Calculated properties

Ce-doped anatase TiO₂ (I41/amd) with 3.12% of the Ti sites substituted (9.1×10²⁰ cm⁻³), periodic dopants in the neutral charge state, lattice vectors of the r2SCAN-relaxed undoped host, spin-orbit effects omitted by LAK on r2SCAN geometries (remark: not checked against measurements) => calculated energy gap of the pure host crystal 2.745 eV, energy separation of filled and empty bands in the doped crystal at the calculated k-points 2.765 eV
dried amorphous SiO₂ surface with strained, exposed Si and a free OH density of 1.4 nm⁻², N atom (bonded to 2 C and Sn, and to Si of the surface; one of 2 alike) of intact adsorbed Sn(NMe2)4, surface concentration Γ = 0.69 nm⁻² by PBEsol ΔSCF on r2SCAN+rVV10 geometries (remark: its lab check passed, but had no case like this; one small patch, and a learned potential made the glass; the surface is metastable, as it has a lower form) => E_B(N 1s) (adsorbate-free surface E_vac = 0, calibrated to one experimental line) 405.17 eV
the reaction cyclo[C(CH)CCCCH(O)]* → CHC(C)CH(O)CC* on Ir(100) by harmonic transition-state theory on r2SCAN+rVV10//rev-vdW-DF2 (remark: the same calculation in rev-vdW-DF2 missed its lab check on barriers) => 200 °C forward rate constant, log10(k/s⁻¹) 5.2, 300 °C forward rate constant, log10(k/s⁻¹) 6.7, 400 °C forward rate constant, log10(k/s⁻¹) 7.7, log₁₀ of the backward rate constant k_b (s⁻¹) at 300 °C 3.2
baddeleyite-type hafnium(IV) oxide, defect pair of Nb incorporated on the Hf sublattice and Si incorporated on the Hf sublattice, charge +1, atom: Si with 4 O at 1.64 to 1.72 Å, part of the defect by r2SCAN ΔSCF (remark: such values missed their lab check; the frozen core may make Si's shifts 10 to 20% too large) => ΔE_B(Si 2p) relative to Si_Hf (q = 0) 0.13 eV, initial-state contribution to the Si 2p core-level shift relative to substitutional Si on the Hf site in charge state 0 0.11 eV, core-hole screening contribution to the Si 2p binding-energy shift with respect to substitutional Si_Hf with charge 0 0.02 eV
surface-hydroxylated bixbyite-structured In₂O₃(111) bearing 3.4 bridge-bonded OH per nm², surface O atom (bonded to H and In, and to Ga of the adsorbate; 0.8 Å above the adsorbate-free surface's top heavy atom) beside the adsorbed product of the step O-H* + GaEt3 → O-GaEt2* + C2H6, surface concentration Γ = 0.56 nm⁻² by HSE06 ΔSCF on r2SCAN+rVV10 geometries (remark: its lab check passed, but had no case like this; the product may have lower forms) => E_B(O 1s) (adsorbate-free surface E_vac = 0, calibrated to one experimental line) 535.74 eV, O 1s chemical shift referenced to the substrate's own O 1s line 1.92 eV
ordered GeSe₀.₂₅S₀.₇₅ (P1̄), Sb incorporated on the S sublattice, atomically ordered alloy, substitution at the 2i Wyckoff site, 3 neighbouring Ge atoms, average site–Ge distance 2.44 Å by r2SCAN+rVV10 with HSE06 band edges (remark: a further charge may be stable; this method missed its lab check) => highest stable charge q 1 e, lowest stable charge state -1 e
short-circuited VN(111)/Zn₀.₆₇Mg₀.₃₃O(0001)/VN(111) capacitor with a wurtzite film and V-terminated electrodes, rock-salt VN contacts strained to fit a film 8 cation layers thick, ordered alloy with the less common cation in zigzag chains, single polarization domain by RPBE on r2SCAN+rVV10 geometries (remark: not checked against measurements; an electrode reconstructed; an interface reacted; carriers spilled into the film in r2SCAN+rVV10, so barriers and fields reflect a pinned band edge, not the interface) => out-of-plane electric field in the film (negative when opposite to the polarization) 8.4 MV/cm
short-circuited TaN(111)/Hf₀.₅Zr₀.₅O₂(001)/TaN(111) capacitor with a polar Pca2_1 film and Ta-terminated electrodes, cation-ordered alloy, 8 cation planes thick, rocksalt TaN coherently strained to the film, sharp interfaces, no domain walls, P with respect to cubic fluorite, oxygen excess of 1/2 per outermost cation at the upper interface, P away from that interface by RPBE on r2SCAN+rVV10 geometries (remark: not checked against measurements; an electrode reconstructed; an electrode reconstructed in the reference capacitor) => Δ(E_CBM − E_F) at the top interface relative to the stoichiometric termination -0.29 eV
Al(CH₃)₃* dissociation into Al(CH₃)₂* and CH₃* on Pt(111) by rev-vdW-DF2 (remark: this method missed its lab check; a reactant or product has no intact minimum; further bonds break past the saddle) => transition-state energy referenced to the vapor-phase reactant -2.68 eV
La₂O₃(0001) (hexagonal, hydroxylated, 10.0 OH/nm²), band of the O-H stretch of weakly hydrogen-bonded OH bonded to three La (the lower in wavenumber of 2 such; one mode per cell) at the reacting site after the step O-H* + HfCl4 → O-HfCl3* + HCl, slab model with a cell area of 1.2 nm² by GGA-PBEsol (remark: not checked against measurements; one of several forms of this termination; the product may have lower forms; rough, from few k-points) => IR intensity per cell summed over both in-plane directions 280 km/mol
FeF₃(011̄2), fivefold site, reaction Fe* + 3 F* + SiCl4(g) → Fe vacancy + FeF2Cl(g) + SiFCl3(g) at a top Fe atom (originally bonded to 5 F), in-plane supercell area: 1.33 nm2 by HSE06-D3(BJ)//r2SCAN+rVV10 (remark: r2SCAN+rVV10 missed its lab check on which materials etch) => overall reaction energy per atom removed 3.62 eV
ClF₃ on a β-Si₃N₄(0001) substrate with OH and NH areal densities of 6.0 and 6.0 nm⁻², respectively, not dissociated, surface concentration 0.67E14 cm-2 by r2SCAN+rVV10 (remark: the surface is metastable, as it has a lower form; at best metastable, as a reacted form is lower in r2SCAN+rVV10) => Bader charge on the adsorbate (net, positive for electron loss) -0.14 e, ΔE_vac on adsorption -0.10 eV
missing O atom near the interface of amorphous La₂O₃ with amorphous SiO₂, 3-coordinated site (all La) in amorphous La₂O₃, 2.4 Å away from interface 1 by HSE06 hybrid DFT (remark: one site in one model; this method missed its lab check) => isotropic La-139 hyperfine coupling constant of the atom with the largest spin density, charge state -1 127.1 MHz
gallium sesquioxide (R3̄c), corundum lattice, sheared along [1̄100] on the (0001) plane, remaining stresses kept at zero by GGA-PBEsol => shear stress based on instantaneous area at a shear strain γ of 1.4% 1.12 GPa, shear stress based on instantaneous area at a shear strain γ of 3.5% 2.77 GPa, shear stress based on instantaneous area at a shear strain γ of 7% 5.49 GPa, shear stress based on instantaneous area at a shear strain γ of 10.5% 8.00 GPa, shear stress based on instantaneous area at a shear strain γ of 14% 10.2 GPa
wurtzite cadmium monosulfide (P6₃mc), Gd incorporated on the Cd sublattice by r2SCAN+rVV10 with HSE06 band edges + a hydrogenic model with r2SCAN's band mass (remark: this method missed its lab check; 4f levels left out) => (+/0) thermodynamic transition level above the valence band edge 2.20 eV, (+/0) thermodynamic transition level below the conduction band edge 0.03 eV
short-circuited TiN(111)/HfO₂(001)/TiN(111) capacitor with a polar Pca2_1 film and Ti-terminated electrodes, 8 cation planes thick, rock-salt TiN strained to fit the film, abrupt single-domain model, polarization counted from cubic fluorite, with 1 O added for each outermost cation at its top interface, polarized away from the top interface, planes counted from the interface that the polarization points away from by r2SCAN+rVV10 (remark: not checked against measurements) => local density of states at the Fermi energy in cation plane 1 0.023 per eV per cation, local density of states at the Fermi energy in cation plane 2 0.0013 per eV per cation, local density of states at the Fermi energy in cation plane 3 0.00012 per eV per cation, local density of states at the Fermi energy in cation plane 4 2.1e-05 per eV per cation, local density of states at the Fermi energy in cation plane 5 0.00012 per eV per cation, local density of states at the Fermi energy in cation plane 6 0.0015 per eV per cation
CoCl₂(101̄4) with a single extra CoCl₂ formula unit, reaction Co* + CH3CN(g) → Co(CH3CN)* at the added Co atom (originally bonded to 4 Cl), in-plane supercell area: 1.49 nm2 by r2SCAN+rVV10 (remark: not checked against measurements) => reaction energy of the ligand's uptake -1.68 eV
the reaction MoO2Br2* → MoOBr2* + O* on Mo(110) precovered with 3.6 C2H5 per nm², 1.12 nm² cell by harmonic transition-state theory on rev-vdW-DF2 (remark: this method missed its lab check on clean surfaces' barriers; the layer rearranges into a higher form than its reference, and a lower one may exist; may be too fast, as any rise to the separated fragments isn't counted) => 200 °C forward rate constant, log10(k/s⁻¹) 11.3, 300 °C forward rate constant, log10(k/s⁻¹) 11.5, 400 °C forward rate constant, log10(k/s⁻¹) 11.7, log10 of the reactive sticking coefficient at 300 °C, neglecting site blocking by the layer 0.0
BCl₃ adsorbed on As-S dimer-terminated GaAs(100)-(2×2), not dissociated, surface concentration 0.78E14 cm-2 by RPBE-D3//r2SCAN+rVV10 (remark: not checked against measurements) => energy of adsorption, negative when adsorption is favorable -0.52 eV
a single Mg adatom at an A step (with a square microfacet) of Re(0001) by transition-state theory on r2SCAN+rVV10 (remark: this method missed its lab check on barriers) => interlayer mass-transport rate per path, hopping mechanism, downward, at 25 °C 31000 s⁻¹, interlayer mass-transport rate per path, hopping mechanism, downward, at 100 °C 1.2e+06 s⁻¹, interlayer mass-transport rate per path, hopping mechanism, downward, at 250 °C 8.6e+07 s⁻¹, interlayer mass-transport rate per path, hopping mechanism, downward, at 400 °C 8.9e+08 s⁻¹
zinc blende AlN with In on 16.7% of the cation sites and La on 16.7% of the cation sites, stress-free, one quasi-random Al32In8La8N48 cell by DFT-LDA (remark: the same calculation in HSE06 missed its lab check) => calculated bandgap energy (counting any defect levels) 1.7 eV
gaseous WCl, name: tungsten monochloride by binary-encounter-Bethe (BEB) theory on Hartree-Fock orbitals with an ωB97M-V threshold (remark: not checked against measurements; its ionization threshold is unsure) => electron collisional ionisation rate coefficient in a Maxwellian plasma with kT_e = 2 eV 6.8e-16 m³/s
clean Cu(111) surface, surface Cu atom (bonded to 9 Cu, and to N of the adsorbate; 0.1 Å above the adsorbate-free surface's top heavy atom) beside intact adsorbed SiH2(NMe2)2, surface concentration Γ = 1.14 nm⁻² by PBEsol ΔSCF on r2SCAN+rVV10 geometries (remark: its lab check passed, but had no case like this) => BE(Cu 2p3/2) relative to the Fermi edge with single-line experimental calibration 932.59 eV, Cu 2p3/2 chemical shift referenced to the substrate's own Cu 2p3/2 line -0.22 eV
moly disilicide (I4/mmm), Hᵢ migration, at the highest-energy saddle point for 3D diffusion, H coordinated by 2 Si by r2SCAN meta-GGA => H Bader charge -0.74 e, hydrogen atomic volume V from Bader partitioning 4.4 Å3